Simulation summary

crystal	space group	system	theory	remark	result
single Pt atom adsorbed on Ir(111) at a biaxial strain of −1.5%	-	-	RPBE	the same calculation in r2SCAN+rVV10 missed its lab check on metal adatoms	E$_{ad}$, free-atom reference (negative for exothermic adsorption) -4.193 eV
4H-SiC	-	B–Ge defect pair ($\mathrm{B_{C}}$–$\mathrm{Ge_{Si}}$), 4H polytype, charge +1, spin 1, on the hexagonal site of Si and the quasi-cubic site of C, about C1 symmetry, nucleus: Ge with 3 C at 1.94 to 1.96 Å and 1 B at 2.04 Å, part of the defect, 2.04 Å from the atom with the most spin	DD-PBE0 on HSE06 geometries	the ground state is unsure; the sign means little, as η is near 1	C$_Q$(⁷³Ge) 14.3 MHz
GaEt3 adsorbed on α-cristobalite SiO2(101) with 4.9 F per nm²	-	molecular adsorption, coverage 0.61 nm⁻²	r2SCAN+rVV10	-	closest nonbonded contact between adsorbate Ga and surface F 2.54 Å; largest change in Ga–C bond distance upon adsorption 0.010 Å
NiAl intermetallic	Pm$\bar{3}$m	Mo randomly substituted for Ni, 2.8 defects per 100 lattice sites, i.e. 6% of the Ni sublattice	DFT (PBEsol)	-	r.m.s. atomic displacement √⟨u²⟩ relative to the lattice sites 0.06 Å; largest principal lattice strain in any cell vs. the perfect crystal at the same volume (±2 points) 0.5 %
RuTi intermetallic	Pm$\bar{3}$m	Cl hopping between interstitial positions, at the highest-energy saddle point for 3D diffusion, Cl coordinated by 3 Ru and 2 Ti	r2SCAN meta-GGA	-	ħω of Cl (softer of two modes perpendicular to the path, fixed host) 57 meV; vibrational quantum of Cl for the higher of two modes orthogonal to the reaction coordinate (rigid host) 60 meV
an extra H atom in amorphous W4N	-	in one cell, at the most stable site, with nearby atoms W 1.88, W 1.94, W 1.96 Å away, without zero-point energy	r2SCAN meta-GGA	not checked against measurements; a learned potential made the glass	solution energy per atom at the energetically most favourable site, relative to H$_2$(g) -0.27 eV
ZrO$_2$ with the monoclinic P21/c structure and dual cation substitution by Al (6.25%) and Ta (6.25%)	-	in-plane lattice fixed to the polar phase's (001) plane at 0% biaxial strain, most stable orientation of this phase, one Zr$_{28}$Al$_2$Ta$_2$O$_{64}$ special quasirandom structure	r2SCAN meta-GGA	not checked against measurements	ΔE vs. polar Pca21 film -27.9 meV per formula unit
bare Cu(100)	-	surface Cu atom (bonded to 8 Cu, and to Cl of the adsorbate; 0.1 Å above the adsorbate-free surface's top heavy atom) beside intact adsorbed MoO2Cl2, coverage 0.99 per nm²	PBEsol ΔSCF on r2SCAN+rVV10 geometries	its lab check passed, but had no case like this; at best metastable, as a reacted form is lower	Cu 2p3/2 core-level binding energy (CLBE, Fermi-level reference, aligned to one measured peak) 932.50 eV; binding energy offset of the copper 2p3/2 photoemission peak from the substrate's own peak -0.31 eV
clean α-Al$_2$O$_3$(0001)	-	Cl atom (bonded to In, and to Al of the surface; one of 3 alike) of intact adsorbed InCl3, 0.73 nm⁻² coverage	HSE06 ΔSCF on r2SCAN+rVV10 geometries	its lab check passed, but had no case like this	Cl 2p3/2 BE (vs. E$_{vac}$ of the adsorbate-free surface, one-point calibration to experiment) 205.25 eV
vanadium silicide (VSi$_2$)	P6$_2$22	F interstitial, F incorporated from HF with loss of H$_2$, at its preferred site coordinated to 1 Si and 2 V	PBEsol on rescaled r2SCAN geometries	not checked against measurements	solution energy E$_{sol}$ excluding zero-point energy 4.28 eV; energy of solution corrected for zero-point vibrations using r2SCAN frequencies 4.25 eV
hydroxylated monoclinic ZrO$_2$($\bar{1}$11) at 2.3 terminal OH nm⁻², 2.3 bridging OH nm⁻² and 2.3 H$_2$O nm⁻²	-	etch step *Zr + *OH + HF(g) + H2O(g) → *Zr-F + H2O(g) + H2O(g) (HF turning OH into H2O, with H2O as the proton's relay), 1.33 nm² supercell	r2SCAN+rVV10	not checked against measurements; a better way to the gas may need less	energy required to desorb both gaseous products 1.91 eV
reaction Rh(acac)(cod)* → Rh(cyclo[CCH2CH2CHCHCH2CH2CH])(acac)* + H* on Rh(211)	-	acac: acetylacetonate, cod: 1,5-cyclooctadiene	rev-vdW-DF2	-	C-H bond length in the transition state (breaking bond) 1.59 Å; q$_{Bader}$(ads) at the TS -0.48 e